compound & space group & theory & result \\
\hline
ScRuSn & #139 & DFT-r2SCAN & field gradient Vzz (Sc) -1.22 ×10²¹ V/m²; field gradient's asymmetry (Sc) 0.00; quadrupole coupling size (Sc) 6.48 MHz; highest NQR line (Sc) 1.39 MHz; field gradient Vzz (Ru) 4.71 ×10²¹ V/m²; field gradient's asymmetry (Ru) 0.29 \\
FeAl(BO$_3$)$_2$ & #148 & r2SCAN+U & field gradient Vzz (Fe) -2.92 ×10²¹ V/m²; field gradient's asymmetry (Fe) 0.00; field gradient Vzz (Al) -0.42 ×10²¹ V/m²; field gradient's asymmetry (Al) 0.00; quadrupole coupling size (Al) 1.48 MHz; highest NQR line (Al) 0.445 MHz \\
MnRh6Zn5 & Cmmm & DFT-r2SCAN & field gradient Vzz (Mn) -0.15 ×10²¹ V/m²; field gradient's asymmetry (Mn) 0.77; quadrupole coupling size (Mn) 1.20 MHz; highest NQR line (Mn) 0.330 MHz \\
Mg$_2$Pt$_9$Ga & #123 & DFT-r2SCAN & field gradient Vzz (Mg) 0.06 ×10²¹ V/m²; field gradient's asymmetry (Mg) 0.00; quadrupole coupling size (Mg) 0.294 MHz; highest NQR line (Mg) 0.088 MHz; field gradient Vzz (Ga) -0.24 ×10²¹ V/m²; field gradient's asymmetry (Ga) 0.00 \\
BaSn$_2$Bi$_2$ & #166 & r2SCAN+rVV10 & field gradient Vzz (Bi) -22.3 ×10²¹ V/m²; field gradient's asymmetry (Bi) 0.00; quadrupole coupling size (Bi) 227 MHz; highest NQR line (Bi) 37.9 MHz \\
RhPt$_2$Ge$_4$ & #166 & DFT-r2SCAN & field gradient Vzz (Rh) -7.72 ×10²¹ V/m²; field gradient's asymmetry (Rh) 0.00 \\
Sr$_5$In$_2$Sn & #140 & DFT-r2SCAN & field gradient Vzz (In) -8.37 ×10²¹ V/m²; field gradient's asymmetry (In) 0.33; quadrupole coupling size (In) 156 MHz; highest NQR line (In) 25.8 MHz; field gradient Vzz (Sn) -0.63 ×10²¹ V/m²; field gradient's asymmetry (Sn) 0.00 \\
RbTlTcCl$_6$ & #163 & r2SCAN+rVV10 & field gradient Vzz (Rb) 2.66 ×10²¹ V/m²; field gradient's asymmetry (Rb) 0.00; quadrupole coupling size (Rb) 8.60 MHz; highest NQR line (Rb) 4.30 MHz; field gradient Vzz (Tl) 7.58 ×10²¹ V/m²; field gradient's asymmetry (Tl) 0.00 \\
MnP$_2$S$_6$ & #146 & r2SCAN+rVV10 & field gradient Vzz (Mn) -0.66 ×10²¹ V/m²; field gradient's asymmetry (Mn) 0.00; quadrupole coupling size (Mn) 5.26 MHz; highest NQR line (Mn) 1.58 MHz \\
Ag$_2$Zn(SCN)$_4$ & #15 & DFT-r2SCAN & field gradient Vzz (Ag) -3.80 ×10²¹ V/m²; field gradient's asymmetry (Ag) 0.95; field gradient Vzz (Zn) 3.18 ×10²¹ V/m²; field gradient's asymmetry (Zn) 0.17; quadrupole coupling size (Zn) 9.37 MHz; highest NQR line (Zn) 2.79 MHz \\
K2TlNbO4 & Fmm2 & DFT-r2SCAN & field gradient Vzz (K) 2.39 ×10²¹ V/m²; field gradient's asymmetry (K) 0.46; quadrupole coupling size (K) 3.49 MHz; highest NQR line (K) 1.81 MHz; field gradient Vzz (Tl) -10.3 ×10²¹ V/m²; field gradient's asymmetry (Tl) 0.48 \\
TlLa7Cl12 & R-3 & r2SCAN+rVV10 & field gradient Vzz (Tl) 13.3 ×10²¹ V/m²; field gradient's asymmetry (Tl) 0.00 \\